Q: What does HSE06-D3(BJ)//r2SCAN+rVV10 give for the etch step (*Si)2(*SiH)Si• + PF5(g) → (*Si)2(*SiH)SiF + PF4(g) (the dangling bond taking F from PF5) on Si(100)-(2×1), with one H on each dimer atom (1.18 nm² cell) (remark: its k-points omit Γ, so the gap may be too wide)?
A: The calculated energy gap E_g of the thin slab with its surface states prior to the reaction is 1.47 eV, the vacuum-referenced highest occupied eigenvalue of the slab prior to the step is -5.29 eV and the E_LUMO − E_vac of the slab before reaction is -3.82 eV.

Task: estimate the harmonic transition-state theory on optB88-vdW//rev-vdW-DF2 result for the reaction MoI4* + Si* → MoI3* + SiI* on Si-terminated tetragonal MoSi2(112) precovered with 16.9 Si per nm² (1.24 nm² cell) (remark: the same calculation in rev-vdW-DF2 missed its lab check on clean surfaces' barriers; the surface itself rearranges; the layer rearranges into a lower form than its reference; the layer has a lower arrangement that the search missed; the barrier may be too high, as the path starts above the reactants' lowest state; may be too fast, as any rise to the separated fragments isn't counted).
Answer: base-10 logarithm of the per-site forward rate constant in s⁻¹ at 200 °C and unit coverages -0.3, base-10 logarithm of the per-site forward rate constant in s⁻¹ at 300 °C and unit coverages 2.0 and base-10 logarithm of the per-site forward rate constant in s⁻¹ at 400 °C and unit coverages 3.6

Q: What does RPBE//rev-vdW-DF2 give for Ti(N(CH3)2)2Cl2 adsorbed on Al-terminated γ-TiAl(110) precovered with 7.3 CH3 per nm² (1.37 nm² cell) (remark: the same calculation in rev-vdW-DF2 missed its lab check on clean surfaces; the surface itself rearranges; the layer rearranges into a lower form than its reference; an adsorbed state may be short-lived; it binds differently on the clean surface)?
A: The ΔE_ads relative to the clean surface (positive = weaker adsorption) is 0.91 eV.

Task: estimate the LAK ΔSCF on r2SCAN geometries result for an O atom (neighbours Zn at 2.01 Å (which has 4 O), In at 2.12 Å (5 O), In at 2.15 Å (5 O), In at 2.18 Å (5 O)) in amorphous In-Ga-Zn oxide (In:Ga:Zn = 3:1:1) (defect-free, quenched sample 6) (remark: not checked against measurements; a learned potential made the glass).
Answer: O 1s core-level shift (CLS) from the mean O binding energy in the pristine film 0.32 eV

Task: estimate the HSE06 on r2SCAN geometries result for BAs (F-43m) with S on 3.12% of the As sites (1.1×10²¹ cm⁻³) (periodic array of neutral dopants, at the undoped r2SCAN lattice, no spin-orbit coupling) (remark: not checked against measurements).
Answer: VBM energy of the doped crystal relative to the pristine VBM, after alignment at the host cores -0.080 eV, spectral weight retained by the valence band edge 99 %, S contribution to the valence band maximum 1.1 %, energy shift of the bottom of the conduction band on doping, with the cores of the host atoms lined up -0.110 eV, unfolded spectral weight of the conduction band minimum 96 % and sulfur character of the conduction band edge 4.9 %

Q: What does LAK on r2SCAN geometries give for an O atom (bonded to 3 In; 3.54 Å from the defect) at an O vacancy holding two H (charge 0; as two H on metals; the missing O was bonded to 4 In; nearest metals In at 2.1 Å, In at 2.2 Å, In at 2.3 Å, In at 2.4 Å and Ga at 3.2 Å) in amorphous In-Ga-Zn-O (In:Ga:Zn = 4:1:1) (remark: such values missed their lab check; a learned potential made the glass)?
A: The ¹⁷O quadrupolar coupling constant C_Q is 4.17 MHz.

Task: estimate the r2SCAN+rVV10//rev-vdW-DF2 result for CH3CHOH adsorbed on Mo(110) precovered with 2.3 (Cp) per nm² (1.75 nm² cell) (remark: the same calculation in rev-vdW-DF2 missed its lab check on clean surfaces; the clean surface's cell may differ in width).
Answer: ΔE_ads relative to the clean surface (positive = weaker adsorption) 0.19 eV

Q: What does DFT-r2SCAN give for an oxygen-on-nitrogen antisite in Si₂N₂O [Cmc2₁] (total magnetic moment 0 μB for q = -1 and 1 μB for q = -2, metastable configuration at q = -2) (remark: one charge is never the lowest (negative U); one charge would lose its carrier to a band; such energies were too low in their lab check)?
A: The vertical photoionisation energy for electron release from charge state -2 is 1.53 eV and the vertical PL energy, valence band hole captured by the defect at q = -2 is 4.10 eV.

Task: estimate the DFT-r2SCAN result for cadmium replacing lithium in trigonal LiNbO₃ (remark: this charge state isn't settled).
Answer: nearest-neighbour Cd–O distance, charge state 0 2.14 Å and off-centre displacement of the Cd atom at charge 0 0.22 Å

Task: estimate the G0W0@ωB97X-D3(BJ)//ωB97X-D3(BJ) result for gaseous NiFCl (name: chlorofluoronickel) (remark: not checked against measurements).
Answer: negative of the energy of occupied level 1 relative to vacuum, counted from the highest, degenerate levels grouped 12.3 eV, negative of the energy of occupied level 2 relative to vacuum, counted from the highest, degenerate levels grouped 12.3 eV, negative of the energy of occupied level 3 relative to vacuum, counted from the highest, degenerate levels grouped 12.4 eV, negative of the energy of occupied level 4 relative to vacuum, counted from the highest, degenerate levels grouped 13.0 eV, negative of the energy of occupied level 5 relative to vacuum, counted from the highest, degenerate levels grouped 13.5 eV and negative of the energy of occupied level 6 relative to vacuum, counted from the highest, degenerate levels grouped 13.9 eV

Q: What does LDA on r2SCAN+rVV10 geometries give for an isolated slab with 6 metal-atom layers built from bulk P21/c Hf₀.₅Zr₀.₅O₂ in the (001) orientation (Hf and Zr planes in alternation, 2×1 cell, bare slab, 2 Sm substituted for Hf and 1 O vacancy per 53 Å² cell, dopants in the next-to-surface cation layer of the pre-doping lower-vacuum-level face) (remark: the same calculation in r2SCAN+rVV10 missed its lab check; includes a rearrangement of a face with the dopants in the middle)?
A: The segregation energy relative to the film centre, negative if favourable is 0.031 eV per Sm.

Task: estimate the PBEsol on r2SCAN geometries result for iron diffusing by the vacancy mechanism in titanium silicide TiSi₂ [Cmcm] (on the Ti site, paired with a V_Ti, axes a < c < b) (remark: the same calculation in r2SCAN missed its lab check; an upper bound).
Answer: activation energy of diffusion at a fixed vacancy concentration 3.94 eV

Task: estimate the DD-PBE0 on r2SCAN geometries result for an additional ruthenium atom in the amorphous SrTiO₃ matrix (q = 0, average of the lowest-energy sites of the cells) (remark: not checked against measurements; a learned potential made the glass).
Answer: solution energy (atomic Ru reference) -2.78 eV

Task: estimate the HSE06-D3(BJ)//r2SCAN+rVV10 result for the reaction HfCl2* + 2 F* → Hf vacancy + HfF2Cl2(g) at a top Hf atom (originally bonded to 6 F; already out on the surface, 6.3 Å from its lattice site) on F-terminated m-HfO₂(1̄11) (18.3 F nm⁻²) (rebuilt surface geometry, in-plane cell area 1.31 nm²) (remark: not checked against measurements; the surface has many rebuilt forms, and lower ones may exist; the surface is metastable, as it has a lower form).
Answer: E_des of the etch product 2.43 eV

Q: What does HSE06-D3(BJ)//r2SCAN+rVV10 give for the etch step (*Cl)(*O)(*OH)2AlCl2 → the surface without it + AlCl3(g) (AlCl3 leaving; once the site has reacted with 3 HCl) on bare amorphous Al2O3 (at the Al that starts bonded to O at 1.87, O at 1.94, O at 1.99, Cl at 2.25, Cl at 2.35 and Cl at 2.43 Å, whose 1.94 Å bond breaks, whose 1.87 Å bond breaks, whose 1.99 Å bond breaks, 1.11 nm² cell) (remark: not checked against measurements; one patch of a glass that a learned potential made)?
A: The rxn energy (to sep. products) is 2.80 eV and the desorption energy of the gas-phase product is 2.63 eV.

Q: What does binary-encounter-Bethe (BEB) theory on Hartree-Fock orbitals with an ωB97M-V threshold give for gaseous CrO2(NEtMe)2 (name: bis(ethylmethylamido)dioxochromium) (remark: not checked against measurements; its ionization threshold is unsure)?
A: The σ_ion (total, electron impact, 50 eV) is 22.4 Å², the σ_ion (total, electron impact, 70 eV) is 24.6 Å², the σ_ion (total, electron impact, 100 eV) is 24.7 Å², the σ_ion (total, electron impact, 200 eV) is 20.4 Å², the σ_ion (total, electron impact, 500 eV) is 12.4 Å² and the σ_ion (total, electron impact, 1000 eV) is 7.62 Å².